Calculated properties

* CdZn4S5 (space group Cmc21), (310) surface: r²SCAN specific surface energy 0.49 J/m2
* Al4 Mn3 Ru1 (space group Pmma, orthorhombic), (010) surface: r²SCAN specific surface energy 1.66 J/m2
* orthorhombic YF3, (111) surface: r²SCAN specific surface energy 0.79 J/m2
* Ag1 Cs3 Se2 (space group R-3c, rhombohedral), (21-31) surface: r2SCAN+rVV10 (remark: may be polar) specific surface energy 0.31 J/m2